First-principles data

According to r²SCAN, the clinopyroxene cobalt metagermanate (0 0 1) surface (7.4 Å film) has a specific surface energy of 1.37 J/m².

At the r²SCAN level, the (100) surface of AlSb (P42/mnm) (11.2 Å film) shows a specific surface energy of 0.43 J/m².

According to LDA, the CuAuPt4 (1 0 1) surface (P4/mmm, tetragonal) (10.7 Å film) (remark: doubtful: it includes the strain energy of another functional's geometry) has a specific surface energy of 2.31 J/m².

According to SevenNet-0 (machine-learned potential), the Al3Au4 (1 1 0) surface (I4/mmm, tetragonal) (4.9 Å film) has a specific surface energy of 0.42 J/m².

According to PBEsol, the Gd2CCl (11-20) surface (R-3m, rhombohedral) (5.5 Å film) has a specific surface energy of 1.32 J/m².

At the r²SCAN+rVV10 level, the TiSc2As3 (1 1 0) surface (I4/mmm, tetragonal) (10.6 Å film) (remark: doubtful: it includes the strain energy of another functional's geometry) shows a specific surface energy of 0.82 J/m².

At the SevenNet-0 (machine-learned potential) level, the Co2NbMg (1 1 0) surface (Fm-3m, cubic) (10.6 Å film) shows a specific surface energy of 1.38 J/m².

At the PBEsol level, the (001) surface of BaPdIn (C2/m) (11.4 Å film) shows a specific surface energy of 0.46 J/m².

At the PBEsol level, the PtRb2H6 (1 1 0) surface (Fm-3m, cubic) (8.9 Å film) shows a specific surface energy of 0.20 J/m².

According to r²SCAN, the Cs2GeSeTe (0 1 0) surface (P2_1/m, monoclinic) (4.4 Å film) (remark: doubtful: it includes the strain energy of another functional's geometry) has a specific surface energy of 0.12 J/m².

According to PBEsol, the SnNbTi2 (0 0 1) surface (Cmcm, orthorhombic) (4.7 Å film) (remark: doubtful: the cells may differ in a second way, such as a distortion that only some of them made, so their differences needn't come from the stated change) has a specific surface energy of 1.79 J/m².

At the r²SCAN+rVV10 level, the CoRu2Mo (11-20) surface (P-6m2, hexagonal) (5.4 Å film) shows a specific surface energy of 3.03 J/m².

According to PBEsol, the Al5NiCo2Ru2 (0 1 0) surface (Amm2, orthorhombic) (8.1 Å film) has a specific surface energy of 2.46 J/m².

At the r²SCAN level, the Pt4Sr3Ge2 (0 0 1) surface (C2/m, monoclinic) (8.5 Å film) shows a specific surface energy of 0.80 J/m².

According to SevenNet-0 (machine-learned potential), the InCuPtMg (1 1 0) surface (F-43m, cubic) (4.5 Å film) has a specific surface energy of 0.77 J/m².

According to r²SCAN, the (010) surface of HfNb2MoC4 (C2/m) (4.7 Å film) has a specific surface energy of 3.24 J/m².